Computed values

compound & space group & case & functional & remark & result \\
\hline
α-cristobalite SiO$_{2}$ (101) with silanol number α$_{OH}$ = 4.9 nm⁻² (single silanols) & - & surface Si atom (bonded to 3 O, and to O of the adsorbate; 1.9 Å below the adsorbate-free surface's top heavy atom) beside reacted COF2 (turned into CHF2O2 (with OH from the slab, on Si)), coverage 0.61 per nm² & PBEsol ΔSCF on r²SCAN+rVV10 geometries & its lab check passed, but had no case like this; other products may be lower & Si 2p3/2 BE (vs. E$_{vac}$ of the adsorbate-free surface, one-point calibration to experiment) 108.62 eV; ΔBE(Si 2p3/2) vs. the substrate peak 0.21 eV \\
clean Ge(001)-(2×1) under +1.5% biaxial strain & - & reaction PH3(g) → PH2* + H* (dissociative adsorption) at the two atoms of one dimer (bare Ge and bare Ge), 2.64 nm² cell & r²SCAN+rVV10 & this method missed its lab check on barriers & ΔE‡ (from the adsorbed state) 0.82 eV; E$_{TS}$ − E(separated reactants) -0.22 eV; backward reaction barrier 1.37 eV \\
amorphous Ta$_{2}$O$_{5}$ with 4.7×10¹⁴ OH/cm² & - & reaction [C5H7O2]* + HfCl4 → Cl* + [C5H7O2]HfCl3* at a full inhibitor layer of acetylacetone (enol) (bound by Hacac + OH* → C5H7O2* + H2O; 3.1 per nm²), 1.27 nm² cell & optB88-vdW//r²SCAN+rVV10 & not checked against measurements; from a constrained structure, not a true saddle; one patch of a glass that a learned potential made; the slab has a lower form; the top may be a constrained point on the way into the layer & energy of the transition state with respect to the separated reactants -0.56 eV \\
Ru(0001) slab with an ordered (2×2) overlayer of O adatoms in threefold hcp positions (¼ monolayer) & - & C atom (in C9H9O3Ru; bonded to O and Ru, and to 3 Ru of the surface; one of 2 alike) of the adsorbed product of the step Ru(dmbd)(CO)3 → C9H9O3Ru* + H* (Ru(dmbd)(CO)3 dissociates at a C-H bond of one of the diene's methyls; dmbd = 2,3-dimethylbutadiene), coverage 0.99 per nm² & r²SCAN+rVV10 & the product may have lower forms & internuclear distance of the carbon-oxygen bond 1.25 Å; internuclear distance of the carbon-ruthenium bond 2.02 Å; minimum C–Ru bond distance to the substrate 2.08 Å; longest C–Ru bond length to the surface 2.22 Å; height above the topmost non-hydrogen atom of the adsorbate-free surface 0.4 Å \\
hexafluorobutadiene adsorbed on Ir(111), with a quarter layer of O in fcc hollows (2×2) & - & coverage 0.98 per nm², reacted: split into F (on Ir) and C4F5 (on Ir and O), 1 C-F bond opened & rev-vdW-DF2 & not checked against measurements; other products may be lower & reactive chemisorption energy, gas-phase reference (negative = exothermic) -2.95 eV \\
interstitial H in amorphous In-Ga-Zn oxide (In:Ga:Zn = 3:2:1) & - & charge +1, as a hydroxyl whose O is bonded to Ga at 1.84 Å, In at 2.07 Å, with the next O 1.61 Å from H & r2SCAN meta-GGA & a learned potential made the glass; this method's wavenumbers just missed their lab check & calculated harmonic O-H stretch frequency 3009 cm-1; r(O–H) 0.999 Å; Bader charge of H 0.62 e \\
BN & F-43m & Si on B's site, charge +1 & r²SCAN + T-matrix & not checked against measurements; the defect's scattering is probably a little low; a weak resonance can come from the cell's size & phonon-scattering resonance frequency f$_{res}$ 12 THz \\
the reactant complex of the gas-phase reaction Ru(C2H5)Cp(CO) + Si(OH)(CH3)(OSiH3)2 → RuH(OSi(CH3)(OSiH3)2)(C2H5)Cp(CO) & - & singlet; second reactant: a molecular model of a silanol beside a methyl; surface modeled: a low-k organosilicate & ωB97X-D3(BJ) & - & r(H–O) of the scissile bond 0.97 Å; MBO of the H–O bond that breaks in the reaction 0.85; r(Ru–H) for the bond made in the reaction 2.56 Å; Ru–H Mayer BO (bond made in the reaction) 0.03; r(Ru–O) for the bond made in the reaction 3.51 Å; Ru–O Mayer BO (bond made in the reaction) 0.00 \\